Crystal & Symmetry & Case & Functional & Remark & Result \\
\hline
Ti₂Co₃Al₃ & P4mm & - & HSE & - & electronic density of states near the Fermi level (within about 0.4 eV) 0.395 states/eV per atom \\
Co₂VSi₂ & I4/mmm & - & GGA-PBEsol & - & electronic density of states near the Fermi level (within about 0.4 eV) 0.855 states/eV per atom \\
Hf3Ti2C2N3 & Imm2 & neutral C vacancy (next to 2 Hf and 4 Ti), 50-atom cell & HSE & - & electronic density of states near the Fermi level (within about 0.4 eV) 0.235 states/eV per atom \\
BaMg₂Zn₂Ge₂(112̄0) surface & R3̄m & 4.5-Å-thick slab & HSE & - & calculated minimum vertical band gap 0.711 eV \\
ScRu2P2 & I4/mmm & (100) surface, 4.0 Å film & optB86b-vdW & doubtful: it includes the strain energy of another functional's geometry & specific surface energy 2.17 J/m^2 \\
Ta₆MoC₇ & C2/m & vanadium substituting for Ta (site 1 of 3), on 1 of 18 sublattice sites & HSE & - & substitution energy E_sub 0.55 eV \\
Ti8ZnSb2 & C2/m & (001) surface, 19.1 Å film & r²SCAN & - & workfunction 3.73 eV \\
CaYPd₄Al₂ & P6̄m2 & Ta substituting for Y, on 1 of 4 sublattice sites & SevenNet-0 (machine-learned potential) & - & substitution energy E_sub 2.10 eV \\